first activated complex formed as HF splits the silicon–germanium bond of SiH2(GeH3)-GeH3 (a cluster mimicking SiGe) in aqueous solution, 4 further explicit waters, etchant at 1 mol/L, associative path; at this point: Si-F forms and 2 H transfers; ωB97M-V/SMD//B3LYP-D4; Wiberg bond index of the Si–Ge bond to the leaving group: 0.84; IAO net charge q(Si) of the central atom: 0.50 e; IAO charge on the leaving Ge: 0.07 e; WBI of the forming Si–F bond: 0.21
first intermediate for cleavage by aqueous F⁻ of the Si–Ge bond joining SiH2(GeH3) to GeH3 in a SiGe cluster model, 1 further explicit water, etchant at 1 mol/L, associative path; at this point: adduct; ωB97M-V/SMD//B3LYP-D4; Wiberg bond index of the Si–Ge bond to the leaving group: 0.95; IAO net charge q(Si) of the central atom: 0.63 e; IAO charge on the leaving Ge: 0.16 e; Wiberg bond index (WBI) for the new Si-F bond: 0.33
first transition state in the aqueous oxidation of the Si-Ge bond of Si(OH)3-GeH3 (a cluster model of SiGe) by H2SO5, 3 further explicit waters, etchant at 1 mol/L, its parts already together, multistep oxidation; at this point: Si-O forms and 2 H transfers; ωB97M-V/SMD//B3LYP-D4; Wiberg bond index of the Si–Ge bond to the leaving group: 0.91; IAO net charge q(Si) of the central atom: 1.53 e; IAO charge on the leaving Ge: 0.17 e; WBI of the forming Si–O bond: 0.19
second intermediate (Int2) for HF2⁻ attack on SiH2(GeH3)-GeH3 (a cluster representing SiGe) leading to Si–Ge bond rupture in water, 4 further explicit waters, etchant at 1 mol/L, associative path; at this point: with the bond broken and a new group on the center; ωB97M-V/SMD//B3LYP-D4; Wiberg bond index of the Si–Ge bond to the leaving group: 0.07; IAO net charge q(Si) of the central atom: 0.87 e; IAO charge on the leaving Ge: -0.31 e; Wiberg bond index (WBI) for the new Si-F bond: 0.53
second transition state in the aqueous cleavage of the Si-Ge bond of SiH(GeH3)(OH)-GeH3 (a cluster model of SiGe) by OH⁻ with N(CH3)4⁺, 3 further explicit waters, etchant at 1 mol/L, its parts already together, associative path; at this point: Si-Ge breaks; ωB97M-V/SMD//B3LYP-D4; Wiberg bond index of the Si–Ge bond to the leaving group: 0.34; IAO net charge q(Si) of the central atom: 1.14 e; IAO charge on the leaving Ge: -0.28 e
second intermediate in the aqueous oxidation of the Si-Ge bond of SiH2(OH)-GeH3 (a cluster model of SiGe) by H2O2 with F⁻, 3 further explicit waters, etchant at 1 mol/L, its parts already together, multistep oxidation; at this point: adduct; ωB97M-V/SMD//B3LYP-D4; Wiberg bond index of the Si–Ge bond to the leaving group: 0.95; IAO net charge q(Si) of the central atom: 0.88 e; IAO charge on the leaving Ge: 0.17 e
the second transition state in the aqueous oxidation of the Si-Ge bond of Si(OH)2F-GeH3 (a cluster model of SiGe) by peracetic acid, 3 further explicit waters, etchant at 1 mol/L, multistep oxidation; at this point: Ge-O forms, Si-Ge breaks, O-O breaks and H transfer; ωB97M-V/SMD//B3LYP-D4; Wiberg bond index of the Si–Ge bond to the leaving group: 0.67; IAO net charge q(Si) of the central atom: 1.67 e; IAO charge on the leaving Ge: 0.16 e
first intermediate species in the mechanism by which OH⁻ splits the Si–Ge linkage of SiH2(GeH3)–GeH3 (a molecular cluster model of SiGe) in water, 1 further explicit water, etchant at 1 mol/L, associative path; at this point: adduct; ωB97M-V/SMD//B3LYP-D4; Wiberg bond index of the Si–Ge bond to the leaving group: 0.36; IAO net charge q(Si) of the central atom: 0.77 e; IAO charge on the leaving Ge: -0.25 e; Wiberg bond index (WBI) for the new Si-O bond: 0.57